Al1 B1 P2 (space group R3m); PET-OMAD-S (machine-learned potential); E_f: -0.22 eV/atom
Al1 As2 Ga2 P1 (space group I-4m2); PBEsol; E_f: -0.37 eV/atom
GaAlP2 (space group P3m1); PET-OMat-S (machine-learned potential); E_f: -0.52 eV/atom
Mo1 N2 Ti1 (space group Imm2); PBE; E_f: -1.05 eV/atom
Ag1 Cu2 Rh1 (space group P3m1); PBEsol; E_f: 0.14 eV/atom
Na1 P2 Ta1 (space group R-3m); r²SCAN; E_f: -0.63 eV/atom
TaMo (space group P4/nmm); PBEsol; E_f: -0.13 eV/atom
TiVC2 (space group P4/mmm); LDA; E_f: -0.75 eV/atom